{"compound": "CsRbGeF6", "space_group": "F-43m", "method": "PBE+D3(BJ)", "Hill shear modulus [GPa]": 6.91, "VRH Young's modulus [GPa]": 18.33, "highest Γ-point phonon frequency of the simulation cell [cm-1]": 544.1, "formation energy referenced to the Fm-3m phases of Rb2GeF6 and Cs2GeF6 [meV/atom]": 5.077, "Poisson's ratio (Hill)": 0.327, "longitudinal sound speed in the polycrystalline material [km/s]": 2.652}
{"compound": "Al2ScGaN4", "space_group": "Cm", "method": "MACE-MPA-0 (machine-learned potential)", "Hill shear modulus [GPa]": 119.2, "VRH Young's modulus [GPa]": 302.5, "highest Γ-point phonon frequency of the simulation cell [cm-1]": 655.4, "Poisson's ratio (Hill)": 0.269, "longitudinal sound speed in the polycrystalline material [km/s]": 8.815, "transverse elastic wave velocity in the polycrystal [km/s]": 4.955}